With hybrid DFT (HSE06), we obtain for TiCoNi₂Al₄ [P4/mmm] a DOS within ~0.2 eV of EF of 0.248 states/eV per atom.
Measurements on UAs2 (P4/nmm) find an ordered moment of 1.6 μB (tetragonal, for U, neutron diffraction). Calculations on UAs₂ [P4/nmm] with HISS yield a DOS within ~0.2 eV of EF of 0.210 states/eV per atom, a spin polarization around the Fermi energy of 0.46 % and a largest atomic spin magnetic moment of 1.935 μB.
With DFT (r2SCAN), we obtain for FePtCuNi₂ [Cm] (ordered, space group R3m, 20% unlike pairs) a DOS within ~0.4 eV of EF of 0.829 states/eV per atom, a spin polarization around the Fermi energy of -63.42 % and a largest atomic spin magnetic moment of 2.969 μB.
Calculations on CrMnAs2 [Pmn21] (+0.5% biaxial strain in the (100) plane) with MACE-MPA-0 (machine-learned potential) yield a volume per atom of 15 Å³ per atom.
Calculations on PbCd4Se5 [Imm2] with PBEsol+D3(BJ) yield a harmonic mean of the directional hole effective masses of 1.785 mₑ.
Calculations on WSSe [P6̄m2] (+1% biaxial strain parallel to (0001)) with r²SCAN+D3(BJ) yield a lattice parameter along the a axis of 3.264 Å, a c-axis lattice parameter of 12.69 Å, a ρ of 8.365 g/cc, a nearest-neighbor distance averaged over all atoms of 2.475 Å, a shortest W nearest-neighbour distance of 2.427 Å and a distance from W to its farthest first-shell neighbor of 2.523 Å.
Calculations on RbBrCl2 [R-3m] (-1% biaxial strain in the (0001) plane) with DFT-LDA yield a calculated lowest direct band-gap energy E_dir of 2.584 eV.
Calculations on Cu₂Fe₂TeO₆ [C2/m] with DFT (r2SCAN) yield an E_f of -0.9 eV atom⁻¹.